Computed values

We ran r²SCAN on an O atom (bonded to 2 In, 1 Ga and 1 Zn at 1.98 to 2.15 Å) in amorphous InGaZnO4 (defect-free, quenched sample 1) (remark: such values missed their lab check; a learned potential made the glass) and found that its quadrupole coupling C_Q of ¹⁷O is 1.77 MHz and its field-gradient asymmetry η is 0.17.